Calculated properties

At the vdW-DF2 level, the HfBr$_{4}$ adsorption complex on fully NH-terminated TiN(111), the NH sitting in the following N layer positions (adsorbed as the whole molecule, 1.08 per square nanometre) (remark: not checked against measurements; an idealized termination) shows an adsorption energy (negative if bound) of -0.55 eV.